Calculated properties

| Compound | Case | Theory | Remark | E_m of the substitutional Au–Rh vacancy pair along [1̄01] [eV] | E_m of the substitutional Au–Rh vacancy pair along [12̄1] [eV] | E_m(Au_i) along [1̄01], interstitial or interstitialcy [eV] | E_m(Au_i) along [12̄1], interstitial or interstitialcy [eV] |
|---|---|---|---|---|---|---|---|
| Au interface diffusion at the Rh(111) ∥ α-quartz SiO₂(0001) CSL interface (O-terminated) | near-coincidence 13:4 cell, rotated through 13.9°, SiO₂ layer under -1.5% and -1.5% in-plane strain | DFT (r2SCAN) | this method missed its lab check; an idealized interface | 2.57 | 2.57 | 2.51 | 2.51 |